Formula & Symmetry & System & Method & Remark & Result \\
\hline
boron nitride & F4̄3m, no. 216 & migration of the S interstitial, path: the lowest for long-range travel, charge 0 & HSE & not checked against measurements & migration barrier 4.89 eV; migration volume (positive if pressure raises the barrier) -0.7 Å³; slope of the migration barrier with tensile biaxial strain in the (001) plane (minimum over orientations) -110 meV/%; slope of the migration barrier with tensile biaxial strain in the (001) plane (maximum over orientations) 174 meV/%; slope of the migration barrier with tensile strain under uniaxial stress along [110] (minimum over orientations) -147 meV/%; slope of the migration barrier with tensile strain under uniaxial stress along [110] (maximum over orientations) 264 meV/% \\
AlOs & Pm3̄m, no. 221 & Fe diffusion via vacancies, Os-site substitutional–vacancy pair, vacancy also on the Os site & RPBE on r2SCAN geometries & not checked against measurements; an upper bound; activation energies built on it missed their lab check & migration barrier (in all three dimensions) 2.67 eV; top of the highest hop in which the guest moves (above the lowest guest-vacancy pair) 2.05 eV \\
N₃Nb₄ & I4/mmm, no. 139 & Mg diffusion via vacancies, Nb-site substitutional–vacancy pair, vacancy also on the Nb site & optB86b-vdW on r2SCAN geometries & not checked against measurements; activation energies built on it missed their lab check & migration barrier (within the (001) plane) 3.42 eV; upper bound on the migration barrier (in all three dimensions) 4.47 eV; top of the highest hop in which the guest moves (above the lowest guest-vacancy pair) 2.45 eV \\
titanium silicocarbide & P6₃/mmc, no. 194 & Au diffusion via vacancies, Si-site substitutional–vacancy pair, vacancy also on the Si site & PBEsol on r2SCAN geometries & not checked against measurements; activation energies built on it missed their lab check & migration barrier (within the (001) plane) 0.66 eV; top of the highest hop in which the guest moves (above the lowest guest-vacancy pair) 0.26 eV \\
cubic Y2O3 & Ia-3 & Ti migration by the interstitial mechanism, path: the lowest for long-range travel, charge +4 & r²SCAN & depends on the cell's size; not checked against measurements & migration barrier 1.95 eV; migration volume (positive if pressure raises the barrier) -1.4 Å³; slope of the migration barrier with tensile biaxial strain in the (001) plane (minimum over orientations) -186 meV/%; slope of the migration barrier with tensile biaxial strain in the (001) plane (maximum over orientations) 142 meV/%; slope of the migration barrier with tensile strain under uniaxial stress along [110] (minimum over orientations) -166 meV/%; slope of the migration barrier with tensile strain under uniaxial stress along [110] (maximum over orientations) 152 meV/% \\
rutile stannic oxide & - & migration of the Be interstitial, path: the lowest for long-range travel along one line, charge +2 & GGA-PBEsol & not checked against measurements & migration barrier 0.73 eV; migration volume (positive if pressure raises the barrier) 0.4 Å³; slope of the migration barrier with tensile biaxial strain in the (001) plane -41 meV/%; slope of the migration barrier with tensile strain under uniaxial stress along [100] (minimum over orientations) -15 meV/%; slope of the migration barrier with tensile strain under uniaxial stress along [100] (maximum over orientations) 0 meV/% \\
cubic tantalum monocarbide & - & migration of the N interstitial, path: the lowest for long-range travel & GGA-PBEsol & not checked against measurements & migration barrier 0.97 eV; migration volume (positive if pressure raises the barrier) -1.1 Å³; slope of the migration barrier with tensile biaxial strain in the (001) plane 41 meV/%; slope of the migration barrier with tensile strain under uniaxial stress along [100] 18 meV/% \\
dititanium nitride & P4₂/mnm, no. 136 & migration of the Sb interstitial & PBEsol on r2SCAN geometries & not checked against measurements & migration barrier (along [001]) 0.75 eV; migration barrier (in all three dimensions) 2.28 eV; solution energy at the highest saddle (against bulk Sb) 6.40 eV \\
diffusion of the interstitial C along the coincidence interface of NiAl(110) with Ru(0001) & - & near-coincidence match 8:15, rotated through 30°, Ru layer strained in plane by -0.2% and -2.2% & r²SCAN & this method missed its lab check; an idealized interface & migration barrier (along [001]) 1.91 eV; migration barrier (along [1-10]) 1.27 eV; migration barrier in the easiest direction minus the bulk's 0.84 eV; migration barrier in the easiest direction minus the bulk's, plus the segregation energy -1.53 eV \\
AlMo₃ & Pm3̄n, no. 223 & Pd diffusion via vacancies, Mo-site substitutional–vacancy pair, vacancy also on the Mo site & r²SCAN & not checked against measurements; an upper bound; activation energies built on it missed their lab check & migration barrier (along [010]) 3.46 eV; upper bound on the migration barrier (in all three dimensions) 3.85 eV; top of the highest hop in which the guest moves (above the lowest guest-vacancy pair) 2.53 eV \\
TiAlN2 & I41/amd & Pd migration by the interstitial mechanism, an ordered alloy & RPBE on r2SCAN geometries & not checked against measurements & migration barrier (along [100]) 1.62 eV; migration barrier (in all three dimensions) 1.78 eV; solution energy at the highest saddle (against bulk Pd) 10.03 eV \\
diffusion of the pair of substitutional Mo and a vacancy on Si sites in bulk MnP-type NiSi & - & - & r²SCAN & not checked against measurements & migration barrier 1.32 eV \\
molybdenum mononitride & Pnma, no. 62 & Os diffusion via vacancies, substituting for Mo, with an Mo vacancy partner, cell setting b < c < a & r²SCAN & not checked against measurements; the perfect host can distort, which makes this less sure; activation energies built on it missed their lab check & migration barrier (along [100]) 2.85 eV; upper bound on the migration barrier (in all three dimensions) 2.86 eV; top of the highest hop in which the guest moves (above the lowest guest-vacancy pair) 1.72 eV \\
ZrC & Fm-3m & Sn migration by the vacancy mechanism, on Zr's site, paired with a vacancy of Zr & r²SCAN & not checked against measurements; a lower path may be missing; activation energies built on it missed their lab check & migration barrier (in all three dimensions) 5.49 eV; top of the highest hop in which the guest moves (above the lowest guest-vacancy pair) 3.87 eV \\
tungsten mononitride & Pm3̄m, no. 221 & migration of the Sc interstitial & r²SCAN & not checked against measurements; a structure wasn't relaxed in its final electronic state; a lower path may be missing & migration barrier (in all three dimensions) 7.39 eV; solution energy at the highest saddle (against bulk Sc) 4.89 eV \\
diffusion of the pair of substitutional S and a vacancy on Ni sites along the coincidence interface of NiAl(110) with two sheets of graphene & - & 9 surface cells on 20 of graphene, rotated 30°, with graphene strained by 0.8% and -1.2% & RPBE+D4 & the same calculation in r2SCAN missed its lab check; an idealized interface & migration barrier (along [001]) 2.07 eV \\